Computed values

Q: What does r²SCAN+rVV10 give for cesium mercury chloride (Cs2HgCl4) in Pnma (remark: from a calculation that gave no moduli)?
A: The elastic constant C11 is 37.8 GPa, the elastic constant C12 is 9.4 GPa, the elastic constant C13 is 7.7 GPa, the elastic constant C33 is 14.9 GPa, the elastic constant C44 is 1.9 GPa and the elastic constant C66 is 0.0 GPa.

Task: estimate the vdW-DF2 result for NaBH4 in P42/nmc (remark: in the model cell's axes, which needn't be the real crystal's).
Answer: elastic constant C11 38.6 GPa, elastic constant C12 8.6 GPa, elastic constant C13 13.2 GPa, elastic constant C33 44.6 GPa, elastic constant C44 8.8 GPa and elastic constant C66 6.6 GPa

Q: What does r²SCAN+rVV10 give for FeGe(OH)6 in P1 (remark: in the model cell's axes, which needn't be the real crystal's)?
A: The elastic constant C11 is 174 GPa, the elastic constant C12 is 42.7 GPa, the elastic constant C13 is 46.5 GPa, the elastic constant C33 is 190 GPa, the elastic constant C44 is 39.5 GPa and the elastic constant C66 is 42.9 GPa.

Q: What does rev-vdW-DF2 give for magnesium indium sulfide (MgIn2S4) in Imma (remark: in the model cell's axes, which needn't be the real crystal's)?
A: The elastic constant C11 is 118 GPa, the elastic constant C12 is 34.9 GPa, the elastic constant C13 is 59.8 GPa, the elastic constant C33 is 87.0 GPa, the elastic constant C44 is 37.7 GPa and the elastic constant C66 is 13.6 GPa.